Within DFT-r2SCAN, a nanosheet of Zr₄Se₄TeS₃ (remark: doubtful: it includes the strain energy of another functional's geometry) is found to have an alloy formation energy referenced to the corresponding ZrSeTe and ZrSeS sheets of 1.543 meV atom⁻¹.

A nanosheet of Zr₂Se₂TeS was studied in MACE-MPA-0 (machine-learned potential) (remark: doubtful: the cell and its end members may not have kept one structure), where its alloy formation energy referenced to the corresponding ZrSeTe and ZrSeS sheets equals 9.381 meV atom⁻¹.